{"compound": "reaction YH2(OH)(g) + e⁻ → YH2⁺(g) + OH(g) + 2e⁻", "method": "PBE0-D3(BJ)//ωB97X-D3(BJ)", "remark": "not checked against measurements", "thermochemical threshold energy at 0 K [eV]": 11.65}
{"compound": "amorphous InGaZnO_x (In/Ga/Zn molar ratio 2/2/1)", "system": "O atom (neighbours Ga at 1.83 Å (which has 4 O), In at 2.24 Å (6 O), In at 2.24 Å (6 O)), non-defective cell, melt-quench realization 2, spectrum broadened by 1 eV, photon energies calibrated using the experimental ZnO peak", "method": "LAK with a full core hole on r2SCAN geometries", "remark": "not checked against measurements; a learned potential made the glass", "peak cross-section of the O K-edge absorption (1st of 3 peaks) [Mb]": 1.35, "peak cross-section of the O K-edge absorption (2nd of 3 peaks) [Mb]": 0.68, "peak cross-section of the O K-edge absorption (3rd of 3 peaks) [Mb]": 0.33}